At the SOGGA level, Sr2CaO3 in P-3m1 shows a formation energy per atom of -2.81 eV/atom.